rev-vdW-DF2 gives WSSe (P3m1) (on the lattice of GeSSe) a density of states within about 0.2 eV of the Fermi level of 0.401 states/eV per atom, a mean Fermi velocity of 2.698 10⁵ m/s, a shear modulus (Hill average) of 26.84 GPa, a Young's modulus (Hill average) of 59.50 GPa, an elastic constant C11 of 103.8 GPa and an elastic constant C12 of 3.39 GPa.

rev-vdW-DF2 gives Ge3C5 (Cm) (at 1.5 GPa) (remark: doubtful: the gap is so narrow that the bands may be crossed or inverted) a theoretical smallest direct gap of 0.060 eV.